Task: estimate the PW91 result for a (11-20) slab of tantalum carbide (ca. 8 Å thick, outermost tantalum exchanged for tungsten).
Answer: electronic density of states near the Fermi level (within about 0.2 eV) 0.595 states/eV per atom

Task: estimate the GGA-PBEsol result for the (001) surface of Ta3Ge4Si2 in C2 (6.7 Å film).
Answer: electronic density of states near the Fermi level (within about 0.2 eV) 0.889 states/eV per atom

Q: What does GGA-PBE give for the (110) MgZrRuIn surface in P4mm, no. 99 (11.6 Å thin film)?
A: The electronic density of states near the Fermi level (within about 0.2 eV) is 0.705 states/eV per atom.

Task: estimate the GGA-PBEsol result for the (10-10) surface of HfNbC2 in R-3m (5.5 Å film).
Answer: electronic density of states near the Fermi level (within about 0.2 eV) 0.573 states/eV per atom

Q: What does GGA-PBEsol give for the (11-20) ScAl2P3 surface in P-6m2, no. 187 (7.2 Å thin film)?
A: The electronic density of states near the Fermi level (within about 0.2 eV) is 0.301 states/eV per atom.

Q: What does RPBE+D3 give for the (11-20) In2PSb surface in R-3m, no. 166 (5.9 Å thin film) (remark: doubtful)?
A: The electronic density of states near the Fermi level (within about 0.2 eV) is 0.656 states/eV per atom.

Q: What does GGA-PBEsol give for the (100) Nb4V2C3N3 surface in C2/m, no. 12 (9.1 Å thin film)?
A: The electronic density of states near the Fermi level (within about 0.2 eV) is 0.448 states/eV per atom.

Task: estimate the GGA-PBE result for the (11-20) WMoN2 surface in P63/mmc, no. 194 (7.2 Å thin film).
Answer: electronic density of states near the Fermi level (within about 0.2 eV) 0.586 states/eV per atom